DFT results

Task: estimate the v2-sregTM result for the (10-10) surface of HgBi2 in P-3m1 (15.6 Å film).
Answer: work function 4.17 eV

Q: What does GGA-PBEsol give for the (100) surface of MnCo5Ga2 in I4/mmm (8.0 Å film)?
A: The density of states within about 0.2 eV of the Fermi level is 0.889 states/eV per atom, the spin polarisation near the Fermi level is -30.63 % and the largest spin moment on one atom is 3.419 μB.

Q: What does r²SCAN+rVV10 give for neutral Ti on the Zn site (TiZn) in Zn2TiO4 (dizinc titanate) in Fd-3m (supercell of 28 atoms)?
A: The calculated widest gap near the Fermi level is 3.149 eV and the calculated gap between filled and empty levels is 0.058 eV.
Experiment gives undoped Zn2TiO4 (cubic inverse spinel, Fd-3m) an optical gap of 3.56 eV (direct Tauc plot, phase assigned within multiphase powder, diffuse reflectance Tauc plot).

Q: What does AM05 give for a neutral Li interstitial defect (Li_i) in Ba3Ti2MnO9 in P-3m1 (45-atom cell, μi = μi(pure element)) (remark: doubtful: it includes the strain energy of another functional's geometry)?
A: The defect formation energy is 0.26 eV.

Task: estimate the r2SCAN meta-GGA result for GaAl4B3P8 in Cm.
Answer: lattice constant a 12.69 Å, lattice constant b 7.260 Å and lattice constant c 6.254 Å

Task: estimate the r²SCAN+rVV10 result for Ni7RhPd2 in C2.
Answer: net moment 0.71 μB per atom

Q: What does DFT-LDA give for the (010) surface of LaO2 in C2/m (6.1 Å film)?
A: The electron affinity is 1.48 eV.

Q: What does GGA-PBEsol give for LaCuP in Cmcm?
A: The density of states within about 0.4 eV of the Fermi level is 0.611 states/eV per atom.

Q: What does HISS give for Ag substituting for Bi in Sc5SnBi4 in I4/m (1 in 12)?
A: The density of states within about 0.4 eV of the Fermi level is 0.196 states/eV per atom.

Task: estimate the r2SCAN meta-GGA result for a (110) film of MoNi2Zn (approximately 7 Å thick, with W on the outermost Mo sites).
Answer: density of states within about 0.2 eV of the Fermi level 0.638 states/eV per atom

Task: estimate the r²SCAN+rVV10 result for a neutral Mn vacancy in Nb2Mn3Ir in P63/mmc (36-atom cell, from the pure elements) (remark: doubtful: it includes the strain energy of another functional's geometry).
Answer: defect formation energy -0.15 eV

Q: What does r2SCAN meta-GGA give for SrMgIn3 in F222?
A: The density of states within about 0.4 eV of the Fermi level is 0.255 states/eV per atom, the shear modulus (Hill average) is 28.82 GPa, the Young's modulus (Hill average) is 70.43 GPa, the Poisson's ratio (Hill average) is 0.222, the longitudinal speed of sound in a polycrystal is 3.856 km/s and the transverse speed of sound in a polycrystal is 2.305 km/s.

Q: What does HSE06 hybrid DFT give for P substituting for C (PC) in Mo3Al2C in P4_132 (1 out of 4) (remark: doubtful: it includes the strain energy of another functional's geometry)?
A: The substitution energy is -0.24 eV.

Q: What does HSE06 hybrid DFT give for Si substituting for Al (SiAl) (next to 5 Al, 2 Rh and 2 Ti) in Ti2RhCuAl8 in P4/mmm (1 out of 16)?
A: The density of states within about 0.4 eV of the Fermi level is 0.334 states/eV per atom.

Q: What does MACE-MPA-0+D3(BJ) (machine-learned potential) give for Cl substituting for S (ClS) (site 4 of 7) in ordered InSe0.125S0.875 in Pm (1 out of 14)?
A: The substitution energy is -0.54 eV.

Task: estimate the GGA-PBEsol result for a (10-10) film of Mg2Co3Ga (slab thickness of about 8 Å, indexed in the ordered cell, Co atoms nearest the surface replaced with Fe).
Answer: work function 3.90 eV